First-principles data

r²SCAN+rVV10 predicts that CsNa2Sb [Fm-3m] has an average volume per atom of 32.0 Å3/atom. DFT (r2SCAN) predicts that CuCrHfS4 [Imma] has an average volume per atom of 18.7 Å3/atom.